Relaxed structures from a DFT study of Si substituting for Ti at the coincidence interface of C54 TiSi2(001) with N-terminated TiN(111)

They can include metastable forms and reference structures, such as a clean host or a free molecule. Learned potentials proposed many of the starting structures, and made any amorphous part.

A periodic cell (N76Si81Ti96), relaxed in r2SCAN with the first 59 atoms held:
253
Lattice="11.873 4.1324 0 2.3153 12.3972 0 0.3063 0.0938 21.0042" pbc="T T T"
Ti 1.578 0.713 17.341
Ti 7.681 5.336 17.333
Ti 9.275 7.725 17.336
Ti 6.421 7.929 17.324
Ti 3.5 8.15 17.324
Ti 5.175 10.5 17.3
Ti 6.746 12.921 17.267
Ti 6.043 2.951 17.36
Ti 3.167 3.127 17.389
Ti 10.599 5.1 17.385
Ti 4.798 5.538 17.368
Ti 1.856 5.755 17.435
Ti 12.162 7.48 17.368
Ti 10.864 10.109 17.398
Ti 7.993 10.312 17.367
Ti 2.295 10.737 17.427
Ti 12.488 12.507 17.434
Ti 9.603 12.75 17.401
Ti 11.27 15.127 17.386
N 4.554 2.164 18.408
N 10.671 6.753 18.432
N 7.794 7.007 18.414
N 2.052 7.411 18.446
N 1.678 2.338 18.463
N 6.182 4.607 18.523
N 6.521 9.55 18.486
N 5.36 12.186 18.52
N 9.073 4.479 18.644
N 9.327 9.389 18.632
N 3.772 9.729 18.599
N 10.901 11.841 18.568
N 8.017 12.063 18.587
N 9.78 14.42 18.577
N 14.333 16.489 18.624
N 12.162 9.112 18.674
N 12.675 14.261 18.685
N 3.288 4.793 19.037
N 4.884 7.175 19.005
Ti 4.228 11.303 19.947
Si 6.691 12.444 19.869
Si 4.202 8.616 19.964
Ti 9.151 11.1 19.983
Si 9.044 5.598 20.117
Ti 6.818 7.095 20.14
Ti 11.35 15.359 20.13
Si 1.913 1.937 20.195
Ti 4.386 2.995 20.168
Si 6.701 4.378 20.225
Si 4.327 5.831 20.167
Ti 11.506 7.205 20.189
Si 9.211 8.439 20.199
Si 6.61 9.917 20.213
Si 9.079 14.273 20.209
Si 11.72 4.642 20.271
Ti 1.909 7.104 20.342
Si 11.635 9.757 20.302
Si 11.436 12.152 20.262
Si 13.279 13.705 20.264
Si 2.072 4.324 20.4
Ti 2.784 9.063 1.204
Ti 7.58 9.062 1.246
Si 7.546 11.821 1.22
Ti 5.232 13.249 1.175
Ti 9.97 4.939 1.283
Ti 5.221 4.987 1.305
Si 5.185 7.708 1.299
Si 9.967 10.434 1.34
Si 5.201 10.575 1.268
Si 2.748 11.771 1.278
Ti 9.933 13.197 1.272
Si 12.341 14.676 1.335
Si 5.267 2.244 1.401
Si 0.546 2.259 1.413
Si 7.542 3.542 1.366
Si 2.88 3.586 1.402
Si 2.919 6.326 1.367
Si 7.67 6.355 1.359
Si 9.937 7.642 1.382
Ti 12.387 9.085 1.458
Si 12.275 11.758 1.499
Si 7.557 7.677 3.439
Ti 5.184 9.119 3.392
Si 2.844 10.492 3.439
Si 7.602 10.49 3.357
Si 5.117 11.864 3.366
Ti 0.469 0.805 3.452
Si 2.879 2.204 3.453
Si 5.151 3.559 3.5
Si 9.898 3.56 3.493
Ti 2.82 4.973 3.518
Ti 7.566 4.953 3.5
Si 9.981 6.33 3.477
Si 5.231 6.394 3.475
Si 2.778 7.705 3.45
Si 12.287 7.672 3.536
Ti 9.962 9.067 3.478
Si 9.933 11.795 3.478
Ti 7.527 13.207 3.472
Ti 12.284 13.249 3.48
Si 9.935 14.621 3.491
Si 12.372 10.503 3.571
Si 6.419 8.435 5.505
Si 1.776 8.631 5.522
Si 3.995 9.816 5.546
Si 8.737 9.812 5.524
Ti 6.394 11.216 5.475
Si 4.042 12.556 5.549
Si 3.921 1.508 5.642
Ti 1.605 2.859 5.624
Si 8.796 4.283 5.624
Si 1.545 5.504 5.648
Si 11.075 5.497 5.565
Si 6.303 5.592 5.621
Ti 8.769 7.008 5.642
Si 11.175 8.53 5.626
Si 8.787 12.553 5.596
Si 11.086 13.871 5.642
Ti 6.348 2.888 5.704
Si 3.997 4.278 5.672
Ti 3.994 7.087 5.673
Ti 11.152 11.117 5.722
Ti 13.485 15.316 5.676
Si 11.059 6.972 7.428
Si 1.756 7.241 7.444
Si 6.27 9.807 7.517
Si 8.358 8.564 7.59
Ti 6.3 7.067 7.686
Ti 8.708 11.075 7.709
Ti 3.925 11.259 7.677
Si 4.628 2.986 7.791
Si 8.768 5.544 7.829
Si 3.759 5.713 7.787
Si 11.011 12.597 7.768
Si 8.775 13.752 7.819
Ti 11.037 15.238 7.785
Si 2.32 1.567 7.868
Si 1.745 4.016 7.866
Si 6.612 4.455 7.889
Si 4.241 8.596 7.872
Si 6.361 12.184 7.894
Si 13.383 14.069 7.908
Si 11.034 4.266 7.972
Si 11.445 10.259 8.31
Si 8.107 7.016 9.519
Si 9.612 9.273 9.482
Si 3.222 9.77 9.582
Ti 1.882 5.782 9.816
Si 5.772 8.2 9.847
Si 7.419 10.855 9.837
Ti 12.126 7.563 9.946
Si 3.921 12.291 9.948
Ti 12.565 12.504 9.893
Ti 6.109 2.908 9.997
Ti 3.179 3.069 9.957
Ti 4.985 5.541 9.985
Ti 9.675 12.639 9.991
Si 10.662 5.017 10.23
Si 11.359 15.097 10.239
N 6.551 9.553 10.77
N 3.351 4.833 11.012
N 4.586 2.214 11.109
N 1.676 2.469 11.141
N 12.037 4.222 11.069
N 9.274 4.279 11.087
N 10.719 6.599 11.075
N 5.008 7.238 11.115
N 2.009 7.407 11.088
N 12.332 9.12 11.117
N 8.104 11.908 11.102
N 9.86 14.401 11.135
N 6.242 4.569 11.151
N 7.88 6.951 11.223
N 9.418 9.358 11.209
N 11.026 11.81 11.171
N 5.138 12.205 11.196
N 12.563 14.176 11.205
N 3.603 9.804 11.273
Ti 3.092 1.503 12.303
Ti 3.368 6.505 12.26
Ti 10.83 8.412 12.328
Ti 7.932 8.638 12.342
Ti 2.102 9.021 12.343
Ti 12.343 10.785 12.294
Ti 6.585 11.31 12.344
Ti 8.214 13.647 12.318
Ti 7.53 3.671 12.396
Ti 4.682 3.912 12.389
Ti 1.886 4.133 12.356
Ti 12.174 5.871 12.419
Ti 9.25 6.051 12.402
Ti 6.349 6.213 12.379
Ti 4.992 8.857 12.397
Ti 9.553 11.02 12.365
Ti 3.747 11.45 12.46
Ti 11.105 13.411 12.472
Ti 12.823 15.763 12.516
N 1.586 0.755 13.648
N 6.071 2.926 13.604
N 3.187 3.151 13.624
N 10.614 5.09 13.628
N 7.719 5.302 13.625
N 4.794 5.55 13.605
N 1.918 5.774 13.611
N 12.207 7.518 13.616
N 9.307 7.705 13.598
N 6.418 7.92 13.589
N 3.517 8.124 13.6
N 10.907 10.084 13.628
N 8.01 10.31 13.572
N 5.145 10.52 13.608
N 12.505 12.466 13.641
N 9.613 12.7 13.63
N 6.749 12.932 13.595
N 2.27 10.7 13.673
N 11.278 15.102 13.665
Ti 4.571 2.222 14.836
Ti 7.779 6.972 14.832
Ti 4.924 7.184 14.836
Ti 9.402 9.365 14.835
Ti 6.519 9.584 14.846
Ti 8.15 11.958 14.83
Ti 5.249 12.187 14.835
Ti 1.685 2.437 14.886
Ti 11.932 4.149 14.925
Ti 9.086 4.367 14.884
Ti 6.194 4.589 14.904
Ti 3.313 4.822 14.89
Ti 10.677 6.749 14.876
Ti 2.033 7.394 14.912
Ti 12.29 9.152 14.874
Ti 3.638 9.813 14.866
Ti 11.021 11.761 14.928
Ti 12.658 14.149 14.925
Ti 9.781 14.382 14.881
N 3.069 1.49 16.077
N 7.577 3.645 16.125
N 4.674 3.878 16.12
N 1.803 4.102 16.137
N 12.073 5.82 16.119
N 9.187 6.042 16.12
N 6.276 6.25 16.111
N 3.406 6.466 16.145
N 10.788 8.453 16.108
N 7.893 8.648 16.077
N 5.026 8.839 16.075
N 9.501 11.045 16.139
N 6.647 11.246 16.051
N 3.774 11.457 16.13
N 8.262 13.666 16.078
N 2.138 9.068 16.155
N 12.398 10.822 16.164
N 11.13 13.439 16.157
N 12.774 15.815 16.161

A periodic cell (N76Si81Ti96), relaxed in r2SCAN with the first 59 atoms held:
253
Lattice="11.873 4.1324 0 2.3153 12.3972 0 0.3063 0.0938 21.0042" pbc="T T T"
Ti 1.578 0.713 17.341
Ti 7.681 5.336 17.333
Ti 9.275 7.725 17.336
Ti 6.421 7.929 17.324
Ti 3.5 8.15 17.324
Ti 5.175 10.5 17.3
Ti 6.746 12.921 17.267
Ti 6.043 2.951 17.36
Ti 3.167 3.127 17.389
Ti 10.599 5.1 17.385
Ti 4.798 5.538 17.368
Ti 1.856 5.755 17.435
Ti 12.162 7.48 17.368
Ti 10.864 10.109 17.398
Ti 7.993 10.312 17.367
Ti 2.295 10.737 17.427
Ti 12.488 12.507 17.434
Ti 9.603 12.75 17.401
Ti 11.27 15.127 17.386
N 4.554 2.164 18.408
N 10.671 6.753 18.432
N 7.794 7.007 18.414
N 2.052 7.411 18.446
N 1.678 2.338 18.463
N 6.182 4.607 18.523
N 6.521 9.55 18.486
N 5.36 12.186 18.52
N 9.073 4.479 18.644
N 9.327 9.389 18.632
N 3.772 9.729 18.599
N 10.901 11.841 18.568
N 8.017 12.063 18.587
N 9.78 14.42 18.577
N 14.333 16.489 18.624
N 12.162 9.112 18.674
N 12.675 14.261 18.685
N 3.288 4.793 19.037
N 4.884 7.175 19.005
Ti 4.228 11.303 19.947
Si 6.691 12.444 19.869
Si 4.202 8.616 19.964
Ti 9.151 11.1 19.983
Si 9.044 5.598 20.117
Ti 6.818 7.095 20.14
Ti 11.35 15.359 20.13
Si 1.913 1.937 20.195
Ti 4.386 2.995 20.168
Si 6.701 4.378 20.225
Si 4.327 5.831 20.167
Ti 11.506 7.205 20.189
Si 9.211 8.439 20.199
Si 6.61 9.917 20.213
Si 9.079 14.273 20.209
Si 11.72 4.642 20.271
Ti 1.909 7.104 20.342
Si 11.635 9.757 20.302
Si 11.436 12.152 20.262
Si 13.279 13.705 20.264
Si 2.072 4.324 20.4
Ti 2.794 9.053 1.201
Ti 7.588 9.053 1.246
Si 7.557 11.811 1.212
Ti 5.241 13.248 1.183
Ti 9.981 4.937 1.286
Ti 5.227 4.98 1.305
Si 5.195 7.701 1.3
Si 9.975 10.428 1.336
Si 5.211 10.569 1.268
Si 2.761 11.769 1.272
Ti 9.941 13.192 1.267
Si 12.347 14.668 1.333
Si 5.273 2.247 1.394
Si 0.56 2.26 1.423
Si 7.552 3.541 1.364
Si 2.884 3.576 1.405
Si 2.926 6.313 1.36
Si 7.685 6.346 1.362
Si 9.947 7.641 1.382
Ti 12.396 9.074 1.467
Si 12.283 11.744 1.505
Si 2.82 7.689 3.436
Ti 5.234 9.105 3.388
Si 2.891 10.473 3.416
Si 7.649 10.483 3.352
Si 5.16 11.857 3.369
Ti 7.569 13.2 3.445
Ti 0.513 0.788 3.451
Si 2.902 2.215 3.483
Si 5.175 3.549 3.498
Si 9.925 3.55 3.481
Ti 7.605 4.941 3.506
Ti 2.86 4.961 3.524
Si 10.024 6.337 3.471
Si 5.279 6.385 3.465
Si 7.611 7.665 3.453
Ti 10.013 9.061 3.479
Si 9.969 11.785 3.474
Ti 12.322 13.238 3.481
Si 9.967 14.61 3.478
Si 12.35 7.651 3.581
Si 12.414 10.479 3.588
Si 11.132 5.469 5.529
Si 6.465 8.414 5.511
Si 1.816 8.583 5.518
Si 4.034 9.779 5.529
Si 8.778 9.787 5.531
Ti 6.436 11.178 5.468
Si 3.97 1.413 5.58
Si 8.822 4.248 5.633
Si 6.352 5.589 5.624
Ti 4.045 7.075 5.649
Si 11.207 8.493 5.629
Si 4.093 12.544 5.574
Si 8.824 12.554 5.572
Si 11.12 13.872 5.646
Ti 13.527 15.266 5.615
Ti 6.39 2.873 5.674
Si 4.057 4.343 5.678
Si 1.582 5.453 5.673
Ti 8.83 6.991 5.672
Ti 11.175 11.106 5.724
Ti 1.651 2.849 5.776
Si 10.938 6.823 7.443
Si 1.807 7.198 7.43
Si 6.331 9.788 7.523
Si 4.467 2.858 7.612
Si 8.457 8.542 7.647
Si 11.254 4.175 7.744
Ti 6.375 7.046 7.703
Ti 8.746 11.09 7.678
Ti 4.014 11.177 7.656
Si 3.835 5.751 7.779
Si 6.412 12.204 7.84
Si 11.034 12.618 7.768
Si 8.808 13.775 7.795
Ti 11.104 15.272 7.813
Si 6.54 4.41 7.87
Si 8.68 5.502 7.859
Si 4.293 8.565 7.877
Si 13.433 14.011 7.854
Si 2.243 1.396 8.032
Si 1.119 3.929 8.09
Si 11.495 10.275 8.306
Si 9.56 9.499 9.503
Si 8.104 7.024 9.552
Si 3.238 9.76 9.573
Ti 1.872 5.806 9.838
Si 5.767 8.2 9.85
Si 7.37 10.883 9.81
Ti 3.16 3.083 9.907
Si 3.897 12.299 9.934
Ti 12.556 12.542 9.892
Ti 6.069 2.915 9.976
Ti 10.477 5.115 9.954
Ti 4.959 5.531 9.998
Ti 9.66 12.654 9.979
Si 12.209 7.52 10.285
Si 11.316 15.138 10.263
N 6.546 9.561 10.763
N 12.021 4.212 11.022
N 3.328 4.842 11.017
N 4.545 2.224 11.082
N 10.8 6.788 11.079
N 5 7.239 11.117
N 1.987 7.406 11.079
N 12.33 9.072 11.14
N 8.084 11.92 11.084
N 9.816 14.398 11.13
N 1.634 2.514 11.176
N 9.118 4.289 11.182
N 6.216 4.57 11.154
N 7.862 6.981 11.242
N 9.435 9.366 11.216
N 11.014 11.819 11.162
N 5.136 12.211 11.181
N 12.534 14.195 11.195
N 3.597 9.79 11.268
Ti 3.079 1.495 12.291
Ti 9.246 6.025 12.346
Ti 3.36 6.513 12.258
Ti 2.084 9.039 12.345
Ti 12.323 10.829 12.317
Ti 6.565 11.315 12.332
Ti 8.181 13.664 12.3
Ti 7.536 3.688 12.39
Ti 4.655 3.913 12.384
Ti 1.901 4.155 12.406
Ti 12.104 5.81 12.445
Ti 6.342 6.217 12.386
Ti 10.787 8.429 12.402
Ti 7.922 8.658 12.351
Ti 4.977 8.862 12.398
Ti 9.534 11.048 12.364
Ti 3.711 11.461 12.427
Ti 12.83 15.802 12.444
Ti 11.083 13.426 12.465
N 1.578 0.758 13.64
N 6.055 2.929 13.607
N 3.181 3.148 13.631
N 10.587 5.099 13.626
N 7.707 5.311 13.63
N 4.788 5.557 13.607
N 1.907 5.788 13.621
N 12.2 7.515 13.636
N 9.291 7.709 13.608
N 6.406 7.928 13.59
N 3.507 8.136 13.601
N 10.895 10.099 13.638
N 7.998 10.319 13.572
N 5.13 10.527 13.602
N 12.493 12.478 13.637
N 9.598 12.715 13.627
N 6.732 12.939 13.589
N 2.254 10.712 13.661
N 11.27 15.108 13.664
Ti 4.558 2.225 14.838
Ti 7.778 6.986 14.826
Ti 4.917 7.19 14.839
Ti 8.135 11.964 14.823
Ti 5.234 12.194 14.823
Ti 1.678 2.441 14.884
Ti 11.925 4.154 14.914
Ti 9.084 4.379 14.867
Ti 6.177 4.588 14.915
Ti 3.312 4.83 14.898
Ti 10.671 6.761 14.88
Ti 2.028 7.399 14.912
Ti 12.287 9.164 14.896
Ti 9.395 9.391 14.851
Ti 6.514 9.587 14.85
Ti 3.63 9.821 14.868
Ti 11.015 11.758 14.918
Ti 12.648 14.15 14.906
Ti 9.763 14.382 14.887
N 6.638 11.251 16.049
N 3.061 1.488 16.08
N 7.576 3.647 16.118
N 4.668 3.878 16.125
N 1.799 4.103 16.138
N 12.068 5.82 16.116
N 9.184 6.044 16.12
N 6.276 6.252 16.106
N 3.402 6.47 16.148
N 10.784 8.457 16.111
N 7.89 8.653 16.08
N 5.021 8.844 16.072
N 9.495 11.058 16.144
N 3.767 11.46 16.126
N 8.256 13.669 16.078
N 2.133 9.074 16.151
N 12.395 10.828 16.168
N 11.127 13.444 16.154
N 12.769 15.813 16.154

A periodic cell (N76Si81Ti96), relaxed in r2SCAN with the first 59 atoms held:
253
Lattice="11.873 4.1324 0 2.3153 12.3972 0 0.3063 0.0938 21.0042" pbc="T T T"
Ti 1.578 0.713 17.341
Ti 7.681 5.336 17.333
Ti 9.275 7.725 17.336
Ti 6.421 7.929 17.324
Ti 3.5 8.15 17.324
Ti 5.175 10.5 17.3
Ti 6.746 12.921 17.267
Ti 6.043 2.951 17.36
Ti 3.167 3.127 17.389
Ti 10.599 5.1 17.385
Ti 4.798 5.538 17.368
Ti 1.856 5.755 17.435
Ti 12.162 7.48 17.368
Ti 10.864 10.109 17.398
Ti 7.993 10.312 17.367
Ti 2.295 10.737 17.427
Ti 12.488 12.507 17.434
Ti 9.603 12.75 17.401
Ti 11.27 15.127 17.386
N 4.554 2.164 18.408
N 10.671 6.753 18.432
N 7.794 7.007 18.414
N 2.052 7.411 18.446
N 1.678 2.338 18.463
N 6.182 4.607 18.523
N 6.521 9.55 18.486
N 5.36 12.186 18.52
N 9.073 4.479 18.644
N 9.327 9.389 18.632
N 3.772 9.729 18.599
N 10.901 11.841 18.568
N 8.017 12.063 18.587
N 9.78 14.42 18.577
N 14.333 16.489 18.624
N 12.162 9.112 18.674
N 12.675 14.261 18.685
N 3.288 4.793 19.037
N 4.884 7.175 19.005
Ti 4.228 11.303 19.947
Si 6.691 12.444 19.869
Si 4.202 8.616 19.964
Ti 9.151 11.1 19.983
Si 9.044 5.598 20.117
Ti 6.818 7.095 20.14
Ti 11.35 15.359 20.13
Si 1.913 1.937 20.195
Ti 4.386 2.995 20.168
Si 6.701 4.378 20.225
Si 4.327 5.831 20.167
Ti 11.506 7.205 20.189
Si 9.211 8.439 20.199
Si 6.61 9.917 20.213
Si 9.079 14.273 20.209
Si 11.72 4.642 20.271
Ti 1.909 7.104 20.342
Si 11.635 9.757 20.302
Si 11.436 12.152 20.262
Si 13.279 13.705 20.264
Si 2.072 4.324 20.4
Ti 2.791 9.037 1.207
Ti 7.583 9.04 1.249
Si 7.556 11.797 1.218
Ti 5.237 13.227 1.171
Ti 9.978 4.923 1.287
Ti 5.226 4.971 1.302
Si 5.191 7.685 1.307
Si 9.976 10.411 1.344
Si 5.206 10.549 1.269
Si 2.757 11.753 1.274
Ti 9.937 13.175 1.263
Si 12.346 14.653 1.337
Si 0.557 2.24 1.417
Si 5.272 2.219 1.389
Si 7.551 3.523 1.36
Si 2.884 3.565 1.4
Si 2.926 6.308 1.369
Si 7.682 6.335 1.363
Si 9.939 7.624 1.388
Ti 12.395 9.063 1.464
Si 12.281 11.736 1.508
Si 2.913 2.171 3.449
Ti 5.245 9.086 3.397
Si 2.902 10.439 3.424
Si 7.653 10.462 3.354
Si 5.167 11.834 3.364
Ti 0.514 0.771 3.453
Si 5.197 3.534 3.478
Si 9.938 3.533 3.487
Ti 2.857 4.941 3.515
Ti 7.618 4.922 3.497
Si 10.038 6.316 3.488
Si 5.27 6.365 3.482
Si 7.61 7.642 3.457
Si 2.836 7.658 3.478
Ti 10.019 9.04 3.493
Si 9.982 11.77 3.479
Ti 7.576 13.18 3.458
Ti 12.345 13.217 3.492
Si 9.987 14.586 3.466
Si 12.323 7.636 3.552
Si 12.422 10.473 3.584
Si 6.463 8.378 5.522
Si 4.039 9.735 5.546
Si 8.786 9.772 5.533
Ti 6.44 11.157 5.468
Si 4.093 12.507 5.544
Si 3.97 1.447 5.618
Ti 1.668 2.816 5.643
Ti 6.41 2.83 5.649
Si 4.083 4.212 5.617
Si 8.832 4.225 5.633
Si 11.147 5.443 5.57
Si 6.349 5.537 5.609
Si 1.81 8.535 5.561
Si 8.837 12.517 5.588
Si 11.123 13.843 5.644
Ti 13.537 15.232 5.617
Si 1.601 5.458 5.676
Ti 8.837 6.958 5.678
Si 11.229 8.47 5.662
Ti 11.183 11.074 5.726
Ti 4.052 6.973 5.763
Si 11.116 6.833 7.512
Si 1.915 7.121 7.489
Si 6.354 9.763 7.523
Si 8.458 8.527 7.616
Si 4.667 2.913 7.74
Si 11.287 4.135 7.747
Ti 6.421 7.002 7.706
Ti 8.765 11.051 7.709
Ti 4.049 11.188 7.673
Si 6.667 4.34 7.779
Si 11.071 12.591 7.768
Si 8.859 13.759 7.797
Ti 11.158 15.234 7.816
Si 2.38 1.541 7.877
Si 1.639 4.012 7.884
Si 4.075 5.497 7.949
Si 8.755 5.512 7.864
Si 4.324 8.524 7.902
Si 6.442 12.174 7.85
Si 13.463 13.98 7.857
Si 11.484 10.268 8.331
Si 9.632 9.329 9.508
Si 8.134 7.016 9.565
Si 3.255 9.736 9.573
Ti 1.846 5.814 9.831
Si 7.409 10.855 9.822
Ti 3.175 3.138 9.925
Ti 10.482 5.12 9.943
Si 5.818 8.182 9.856
Si 3.895 12.281 9.927
Ti 12.57 12.535 9.899
Ti 6.077 2.932 9.981
Ti 12.101 7.597 9.974
Ti 9.672 12.642 9.98
Si 4.856 5.615 10.192
Si 11.331 15.142 10.267
N 6.534 9.55 10.779
N 12.021 4.204 11.02
N 3.387 4.901 11.041
N 4.562 2.248 11.09
N 1.677 2.502 11.113
N 6.098 4.673 11.051
N 10.695 6.744 11.124
N 4.996 7.179 11.078
N 2 7.428 11.108
N 12.331 9.161 11.148
N 8.091 11.916 11.09
N 9.82 14.412 11.121
N 9.105 4.296 11.189
N 9.403 9.385 11.228
N 11.016 11.833 11.172
N 5.137 12.217 11.171
N 12.539 14.199 11.202
N 7.839 6.982 11.252
N 3.606 9.787 11.269
Ti 3.072 1.516 12.271
Ti 12.14 5.866 12.344
Ti 9.258 6.033 12.342
Ti 3.308 6.54 12.346
Ti 10.822 8.417 12.336
Ti 2.081 9.058 12.349
Ti 12.326 10.825 12.306
Ti 6.56 11.328 12.33
Ti 8.193 13.668 12.3
Ti 7.534 3.696 12.392
Ti 4.67 3.903 12.441
Ti 1.849 4.129 12.391
Ti 6.352 6.231 12.43
Ti 7.93 8.656 12.363
Ti 4.979 8.894 12.407
Ti 9.536 11.043 12.372
Ti 3.712 11.481 12.427
Ti 12.829 15.815 12.447
Ti 11.073 13.444 12.466
N 1.569 0.769 13.626
N 6.058 2.934 13.608
N 3.168 3.156 13.624
N 10.602 5.108 13.614
N 7.708 5.318 13.63
N 4.779 5.562 13.623
N 1.897 5.786 13.627
N 12.193 7.519 13.616
N 9.299 7.715 13.605
N 6.402 7.935 13.587
N 3.503 8.149 13.614
N 10.893 10.101 13.637
N 7.999 10.325 13.575
N 5.13 10.535 13.602
N 12.488 12.491 13.643
N 9.597 12.719 13.628
N 6.729 12.943 13.583
N 2.252 10.726 13.661
N 11.263 15.123 13.658
Ti 4.553 2.226 14.83
Ti 7.766 6.983 14.839
Ti 4.916 7.192 14.844
Ti 6.516 9.585 14.843
Ti 8.139 11.966 14.828
Ti 5.238 12.189 14.827
Ti 1.678 2.44 14.868
Ti 11.921 4.157 14.919
Ti 9.061 4.384 14.866
Ti 6.172 4.595 14.916
Ti 3.309 4.83 14.899
Ti 10.674 6.765 14.867
Ti 2.025 7.408 14.919
Ti 12.292 9.173 14.88
Ti 9.394 9.394 14.863
Ti 3.629 9.82 14.856
Ti 11.014 11.776 14.934
Ti 12.643 14.166 14.911
Ti 9.749 14.396 14.874
N 6.639 11.251 16.047
N 3.058 1.487 16.075
N 7.571 3.65 16.122
N 4.665 3.878 16.126
N 1.797 4.103 16.134
N 12.069 5.824 16.112
N 9.188 6.048 16.117
N 6.272 6.253 16.115
N 3.4 6.471 16.149
N 10.787 8.459 16.107
N 7.891 8.653 16.081
N 5.02 8.846 16.074
N 9.496 11.059 16.144
N 3.767 11.461 16.124
N 8.254 13.67 16.079
N 2.128 9.081 16.151
N 12.392 10.831 16.168
N 11.121 13.454 16.153
N 12.765 15.824 16.153
